With SOGGA, we obtain for PbClBr(110) (No. 62) (3.9 Å thick) a valence band maximum below the vacuum level of 6.83 eV. Calculations on a nanosheet of InSbS3 (No. 12) (2-layer-thick film) with TASK yield a valence band maximum below the vacuum level of 6.03 eV. With rVV10, we obtain for a nanosheet of Sn5S6Se4 (No. 12) (1L) a valence band maximum below the vacuum level of 6.31 eV. Calculations on InAl2BAs4(11-20) (No. 160) (9.8 Å thick) with LDA yield a valence band maximum below the vacuum level of 4.89 eV. With TASK, we obtain for the (101) surface of Rb2PdBr4Cl2 (I4/mmm) (17.6 Å film) a valence band maximum below the vacuum level of 6.49 eV. Calculations on HfGeN2O(010) (No. 9) (12.3 Å thick) with r2SCAN yield a valence band maximum below the vacuum level of 4.99 eV. Calculations on a (010) slab of bismuth indium telluride Bi3InTe6 (No. 36) (7.6 Å thick) with r2SCAN yield a valence band maximum below the vacuum level of 5.30 eV. Calculations on a (010) slab of uranium silver thallium selenide UAg2Tl2Se4 (No. 12) (4.2 Å thick) with HSE06 yield a valence band maximum below the vacuum level of 5.99 eV. With HSE06, we obtain for a (001) slab of cadmium mercury telluride CdHgTe2 (No. 62) (12.1 Å thick) a valence band maximum below the vacuum level of 5.11 eV. Calculations on InGa2As2Sb(100) (No. 44) (6.3 Å thick) with r2SCAN yield a valence band maximum below the vacuum level of 4.98 eV. Calculations on the (001) surface of IrPTe (P213) (12.0 Å film) with HSE06 yield a valence band maximum below the vacuum level of 5.26 eV. With LDA, we obtain for the (11-20) surface of Al4N2PAs (P3m1) (8.8 Å film) a valence band maximum below the vacuum level of 4.94 eV. With HSE06, we obtain for the (10-10) surface of RbKNaSb (P-3m1) (14.6 Å film) a valence band maximum below the vacuum level of 2.37 eV. Calculations on a nanosheet of SrGe2As2 (No. 166) (3-layer-thick film) with HSEsol yield a valence band maximum below the vacuum level of 4.04 eV. With HSE06, we obtain for the (110) surface of NiBi2 (Pa-3) (4.6 Å film) a valence band maximum below the vacuum level of 4.34 eV. Calculations on the (001) surface of TlTaSe3 (Pnma) (7.4 Å film) with AM05 yield a valence band maximum below the vacuum level of 5.03 eV. Calculations on a (010) slab of cesium iridium fluoride Cs3IrF6 (No. 12) (9.6 Å thick) with HSEsol+SOC yield a valence band maximum below the vacuum level of 4.37 eV. Calculations on strontium iron molybdate(100) (No. 87) (5.5 Å thick) with r2SCAN yield a valence band maximum below the vacuum level of 2.95 eV. Calculations on In3AsSSe2(100) (No. 31) (6.2 Å thick) with r2SCAN yield a valence band maximum below the vacuum level of 5.75 eV. With r2SCAN-L, we obtain for a (110) surface slab of scandium copper selenide ScCuSe2 (thickness t ≈ 11 Å (ordered-cell indices)) a valence band maximum below the vacuum level of 5.15 eV. With LDA+U, we obtain for the (11-20) surface of LiNbO3-type MgTiO3 (R3c) (5.1 Å film) a valence band maximum below the vacuum level of 6.59 eV. With r2SCAN, we obtain for a (11-20) slab of rubidium gold telluride RbAuTe (No. 194) (4.7 Å thick) a valence band maximum below the vacuum level of 3.67 eV. With r2SCAN, we obtain for a (111) slab of thallium rhenium chloride Tl2ReCl6 (No. 225) (22.5 Å thick) (remark: not the ground state) a valence band maximum below the vacuum level of 6.18 eV. With r2SCAN+D3(BJ), we obtain for trilithium niobate(100) (No. 139) (4.1 Å thick) a valence band maximum below the vacuum level of 6.15 eV. Calculations on a nanosheet of barium bismuth oxide BaBi2O4 (No. 12) (2-layer-thick film) with rev-vdW-DF2 yield a valence band maximum below the vacuum level of 4.64 eV. Calculations on AgInGeO4(100) (No. 82) (13.5 Å thick) with HSE06 yield a valence band maximum below the vacuum level of 8.16 eV. With GAM, we obtain for the (11-20) surface of TlO3Cl (R3m) (8.9 Å film) a valence band maximum below the vacuum level of 6.64 eV. Calculations on Ag2InBS4(100) (No. 82) (5.5 Å thick) with PBEsol yield a valence band maximum below the vacuum level of 5.38 eV. Calculations on a (001) surface slab of rubidium titanium selenide RbTiSe2 (roughly 8 angstroms thick, using the ordered phase's crystallographic axes, outermost selenium atoms replaced by tellurium) with SCAN+rVV10 yield a valence band maximum below the vacuum level of 4.63 eV. With HISS, we obtain for a (100) film of Al2BP3 (about 7 Å thick (on the ordered crystal's own axes), with Sb for the outermost P) a valence band maximum below the vacuum level of 5.67 eV. With r2SCAN, we obtain for the (100) surface of stannite Cu2HgGeTe4 (I-42m) (6.1 Å film) a valence band maximum below the vacuum level of 5.07 eV. Calculations on intermetallic Ba2Au2Sn(010) (No. 71) (6.4 Å thick) with BEEF-vdW yield a valence band maximum below the vacuum level of 3.15 eV.